First-principles data

At the rev-vdW-DF2 level, Os(CO)4Cl2(cr) (molecular crystal, space group C2/c, Z = 2 in the primitive cell) (remark: this method missed its lab check on differences between like compounds) shows a ZPE(gas) − ZPE(crystal) of -3.3 kJ mol⁻¹.

According to rev-vdW-DF2, the sublimation Al2(NHtBu)2Cl4(s) → Al2(NHtBu)2Cl4(g) (molecular solid in P21/c, primitive cell of 2 formula units, assumed to pack like the corresponding gallium compound) (remark: this method missed its lab check on differences between like compounds) has a ZPE(gas) − ZPE(crystal) of -1.6 kJ mol⁻¹.